Computed values

r2SCAN+rVV10 run on acetylacetone (enol) adsorbed on Ir(111), with a quarter layer of O in fcc hollows (2×2), 0.98 intact molecules per nm² (remark: not checked against measurements; a bond of the surface opens) finished: adsorption energy, defined as E(adsorbate/surface) − E(surface) − E(free adsorbate) = -1.68 eV
RPA+rSE@PBEsol//r2SCAN+rVV10 run on HF on fluorinated monoclinic HfO₂(1̄11) with 18.3 F/nm², 0.76 intact molecules per nm² (remark: not checked against measurements; the surface is metastable, as it has a lower form; a bond of the surface opens) finished: adsorption energy, defined as E(adsorbate/surface) − E(surface) − E(free adsorbate) = -0.74 eV
RPBE run on nitrogen impurity at the (101̄3)[12̄10] symmetric tilt boundary in hexagonal close-packed ruthenium, solute coverage of one atom per 0.67 nm² (remark: the same calculation in r2SCAN missed its lab check) finished: segregation energy from interstitial solution in bulk ruthenium to the energetically most favourable site (negative if bound) = -1.26 eV
r2SCAN+rVV10 run on wurtzite AlN with an aluminum vacancy at a 180° domain wall on the (112̄0) plane, armchair domain wall, defect charge -3, wall area per defect 107 Å², moving as a flat plane (remark: not checked against measurements; uncorrected for its images' field, which can attract the wall) finished: easier-direction activation barrier for a domain-wall step across the defect = 1.259 eV, energy barrier for the domain wall to step through the defect in the harder direction = 1.259 eV, overall activation energy for the domain wall to cross the defect, easier direction = 2.471 eV, largest overall uphill energy for the domain wall to get past the defect, harder of the two directions = 2.472 eV
B2GP-PLYP-D3(BJ)//ωB97X-D3(BJ) run on the gas-phase dissociation TeCl(OEt) → TeCl + OEt (remark: not checked against measurements; a structure keeps a stray imaginary mode) finished: 0 K bond dissociation energy = 2.25 eV
RPBE//rev-vdW-DF2 run on surface-bound SiH₃SiH on silicon-terminated TaSi₂(101̄2) (remark: the same calculation in rev-vdW-DF2 missed its lab check) finished: formation energy relative to SiH₄(g) and H₂(g) = -0.50 eV
rev-vdW-DF2 on r2SCAN+rVV10 geometries run on amorphous Na2Si2O5, reaction Si-O + H2O → Si-OH + H-O of one molecule with one Si-O bond, at one 1.57 Å bond picked for a low transition state, with the attacked Si bonded to 4 O, and the leaving O to 1 Si and 3 Na at angles of 92°, 100° and 147° to the bond (remark: barely checked against measurements; a learned potential made the glass; other bonds change too; probably about 0.2 eV too low, to judge by coupled cluster on molecules; the search is unsure in glasses with a metal; includes the molecule's move from another atom, where it may react more easily; the attacked bond doesn't fully break) finished: ΔE‡ relative to the molecule's lowest minimum beside the bond = 0.66 eV
rev-vdW-DF2 run on rhombohedral-stacked WSe₂ bilayer in the AbA BcB configuration, +2% equibiaxial strain, bottom-up stacking notation, uppercase anions (remark: not checked against measurements) finished: ΔV (top vacuum − bottom vacuum) = -61.1 mV, interlayer shear frequency ωS in the rigid-layer model = 15.3 1/cm, interlayer breathing mode of rigid layers = 25.8 1/cm, splitting between the two highest valence bands at K = 70 meV, atom-averaged electrostatic potential of the upper layer minus that of the lower layer = -59.8 mV
RPBE-D3//r2SCAN+rVV10 run on bis(N,N'-diisopropylacetamidinato)cobalt adsorbed on α-cristobalite SiO2(101) with 4.9 single silanols per nm², 0.61 intact molecules per nm² (remark: the same calculation in r2SCAN+rVV10 missed its lab check) finished: adsorption energy, defined as E(adsorbate/surface) − E(surface) − E(free adsorbate) = -1.15 eV
LDA run on parallel bilayer of CdI2-type PbCl2 on InSe in AbbA AbC stacking, stacking order: bottom → top, anions: uppercase, in-plane lattices: strained to match (remark: not checked against measurements) finished: ΔE relative to the AbbA BcA configuration = 61.84 meV per unit cell, d_int (distance between the layers' facing atomic planes) = 3.597 Å, ΔV (top vacuum − bottom vacuum) = 30.5 mV
rev-vdW-DF2 with spin-orbit coupling run on 5-layer stack of MoS2 in AbA BcB CaC AcA CaC stacking, stacking listed bottom to top, anions in uppercase (remark: not checked against measurements) finished: EC − E_vac,top at 0.53 of the Γ→K path = -4.638 eV, layer-resolved CBM weight (layer 1, numbered bottom to top) = 25 %, layer-resolved CBM weight (layer 2, numbered bottom to top) = 34 %, layer-resolved CBM weight (layer 3, numbered bottom to top) = 24 %, layer-resolved CBM weight (layer 4, numbered bottom to top) = 12 %, layer-resolved CBM weight (layer 5, numbered bottom to top) = 4 %
rev-vdW-DF2 run on NH adsorbate on Co(0001) finished: smallest bond length between N of the adsorbate and Co of the surface = 1.85 Å, N–H bond distance in the adsorbate = 1.03 Å
HSE06 (relaxed in HSE06) run on F occupying the oxygen site in underdense a-InGaZnO₄ (ρ = 5.53 g cm⁻³), at EF = E_CBM, against ½F₂ and ½O₂ (remark: a learned potential made the glass; not checked against measurements) finished: SD of E_form over sites (charge state +1) = 0.39 eV
rev-vdW-DF2 on r2SCAN+rVV10 geometries run on Rh adatom on a free-standing 1H-MoTe₂ monolayer containing a single top-layer Te vacancy (remark: not checked against measurements; from below, a trap on the path costs more to leave) finished: through-sheet diffusion barrier from above, starting at the landing site = 2.60 eV, permeation barrier through the sheet from the lower side, relative to the adsorption site where the atom lands = 0.37 eV
ωB97X-D3(BJ) run on the product complex of the gas-phase reaction MoOF4 + Si(NH2)4 → MoO(NH2)F3 + SiF(NH2)3, singlet; second reactant: a molecular model of an amino group; surface modeled: silicon nitride finished: scissile Mo–F bond distance = 4.06 Å, Mayer bond order of the reaction's scissile Mo–F bond = 0.00, scissile Si–N bond distance = 3.48 Å, Mayer bond order of the reaction's scissile Si–N bond = 0.00, separation of the molybdenum and nitrogen atoms between which the reaction forms a bond = 1.91 Å, MBO of the Mo–N bond that forms in the reaction = 1.30
r2SCAN ΔSCF on r2SCAN+rVV10 geometries run on pristine Mo(110), surface Mo atom (bonded to H and 10 Mo; level with the adsorbate-free surface's top heavy atom; one of 3 alike) beside reacted HI (split into I (on Mo) and H (on Mo)), coverage 0.89 × 10¹⁴ cm⁻² (remark: its lab check passed, but had no case like this; other products may be lower) finished: Mo 3d5/2 core-electron binding energy (CEBE) from EF on a scale anchored to one measured line = 227.75 eV, XPS chemical shift of Mo 3d5/2 from the substrate component = -0.15 eV, ΔBE_initial(Mo 3d5/2) vs. substrate peak = -0.01 eV, Mo 3d5/2 XPS shift due to final-state effects, measured from the substrate's own peak = -0.14 eV
PBE0-D3(BJ)//ωB97X-D3(BJ) run on RuCl⁺ formation from gas-phase RuCl₂ (e⁻ + RuCl₂ → RuCl⁺ + Cl + 2e⁻) (remark: not checked against measurements) finished: thermodynamic threshold energy at 0 K = 12.15 eV
RPBE//rev-vdW-DF2 run on TiI₄ adsorbed on the Al-terminated (110) surface of γ-TiAl (remark: the same calculation in rev-vdW-DF2 missed its lab check; may include the slab's own magnetism; an adsorbed state has a lower form, perhaps behind a barrier) finished: energy of adsorption (negative = exothermic) = -0.17 eV, E_f [reference phases: Ti(s), HI(g), H₂(g)] = -4.54 eV
rev-vdW-DF2 on r2SCAN+rVV10 geometries run on one Ti adatom on free-standing 1L 1H-MoS₂ with one substitutional Re (Re_Mo) (remark: the same calculation in r2SCAN+rVV10 missed its lab check; a lower state that displaces an atom of the sheet isn't counted) finished: binding energy at the global-minimum site with respect to the free atom, positive if bound = 3.47 eV, energy at the most stable site relative to an adatom on the pristine sheet = -0.75 eV
r2SCAN+rVV10 run on borophosphosilicate glass (Si₂₈B₆P₄O₇₅, B:P:Si = 3:2:14), one He atom, at the limiting constriction of one cell, ringed by 7 Si, 1 B, 3 P and 11 O atoms, centre 2.42 Å from the nearest atom of the unperturbed matrix, nearest contact He–O at 2.48 Å, in the transition state (remark: the glass is a bond-switching model) finished: guest harm. vib. freq. (highest, glass fixed) = 340 1/cm, 2nd highest harmonic frequency of the guest (host atoms fixed) = 230 1/cm
HSE06 on r2SCAN+rVV10 geometries run on planar layered-hexagonal ZnO, constrained flat, under no external stress (remark: not checked against measurements) finished: valence-band-edge shift from the wurtzite phase, referenced to the anions = -0.15 eV, conduction band minimum relative to that of the wurtzite phase, anion-aligned = 0.04 eV
HSE06 ΔSCF on r2SCAN geometries run on amorphous In2O3, O atom (neighbours In at 2.06 Å (which has 6 O), In at 2.07 Å (5 O), In at 2.23 Å (6 O)), defect-free, quenched sample 4 (remark: not checked against measurements; a learned potential made the glass) finished: O 1s binding energy relative to the average for oxygen in the defect-free film = -0.28 eV
transition-state theory on r2SCAN+rVV10 (no better than guessing on published processes) run on bare W(110) versus amorphous SiO2 with 4.1 OH per nm², initial uptake of tricarbonyl(trimethylenemethane)ruthenium after the inhibitor acetic acid (100 Pa; a full layer wherever it stays), precursor at 10 Pa (remark: this method missed its lab check on sticking probabilities; first steps on ideal surfaces, not a film's selectivity; one patch of a glass that a learned potential made; the reference surface relaxed to a lower form; the slab has a lower form; this approach missed its lab check on selectivity; uptake on SiO2 may be too high; uptake on W(110) is rough) finished: log10 of the uptake rate ratio of W(110) to SiO₂ at 150 °C = -1.1, log10 of the uptake rate ratio of W(110) to SiO₂ at 250 °C = -1.2
a collision-limit estimate on CCSD(T)//PBE0-D3(BJ) run on gas-phase reaction BBr3(NMe3) → BBr3 + NMe3 (remark: not checked against measurements) finished: upper-bound log10 k(p→∞) at 200 °C, with k in s⁻¹ = 3.1, upper-bound log10 k(p→∞) at 300 °C, with k in s⁻¹ = 5.9, upper-bound log10 k(p→∞) at 400 °C, with k in s⁻¹ = 7.9
r2SCAN+rVV10 run on planar-constrained hexagonal h-GaN with 50% of the cations replaced by Sc, Ga₂₄Sc₂₄N₄₈ SQS supercell, one configuration, coherent with wurtzite (0001) at +2% biaxial strain (remark: not checked against measurements) finished: a lattice parameter = 3.451 Å, c-axis lattice constant = 4.598 Å
r2SCAN ΔSCF on r2SCAN+rVV10 geometries run on bare (100) face of MgO, O atom (bonded to C, and to Mg of the surface; accepting an H bond from O) of intact adsorbed acetylacetone (enol), coverage 0.71 × 10¹⁴ cm⁻² (remark: not checked against measurements; at best metastable, as a reacted form is lower; less sure, as electrons probably drifted into a level that the hole pulls down) finished: ΔEB(O 1s) vs. C-bound O in Hacac(g) = -0.14 eV, final-state (screening) part of the O 1s shift (relative to O bonded to C in gaseous Hacac) = -0.99 eV
HSE06 run on dangling bond on nitrogen bridging two silicon atoms, with fluorine introduced, near the interface of a Si₄O₅N₂ film on (001)-oriented Si, distance from interface 2 into the amorphous Si₄O₅N₂: 4.5 Å (remark: one site in one model; the site was built around H, so may be tight; a lower structure may be missing; not checked against measurements) finished: binding energy (positive if bound) relative to interstitial F 4.7 Å into the amorphous Si4O5N2 (Fermi level at the VBM of Si) = -0.49 eV, binding energy (positive if bound) relative to interstitial F 4.7 Å into the amorphous Si4O5N2 (Fermi level at mid-gap of Si) = -1.61 eV, binding energy (positive if bound) relative to interstitial F 4.7 Å into the amorphous Si4O5N2 (Fermi level at the CBM of Si) = -2.74 eV
PBE0-D3(BJ)//ωB97X-D3(BJ) run on reaction TaOCl(g) → TaCl(g) + O(g) (remark: not checked against measurements; a ground state's spin is unsure; lacks the spin-orbit correction) finished: 0 K bond dissociation energy = 8.22 eV
PBEsol run on monolayer SnSe in the SnS structure, +2% armchair strain, transverse lattice parameter fixed, optimized from a polar starting geometry (remark: not checked against measurements) finished: valence band maximum with respect to the top-surface vacuum level = -4.265 eV, CBM energy referenced to the top-surface vacuum level = -3.576 eV
RPBE//rev-vdW-DF2 run on CdCl2-type nickel(II) chloride (remark: open d shells are described poorly without a U; on a k-mesh that can miss the band edges) finished: calculated band gap = 1.37 eV [measured: band gap = 4.7 eV]
r2SCAN+rVV10//rev-vdW-DF2 run on dissociation of adsorbed H₂ into 2 adsorbed H atoms on Ni/Si-terminated NiSi(111) (remark: not checked against measurements) finished: ΔE_rxn (species adsorbed separately) = -1.43 eV
r2SCAN + Boltzmann transport with electron-phonon scattering run on L12 zirconium trialuminide (remark: this method missed its lab check) finished: intrinsic (phonon-limited) resistivity ρ at 295 K = 9.82 μΩ·cm, electron mean free path at 295 K, ρλ/ρph = 9.90 nm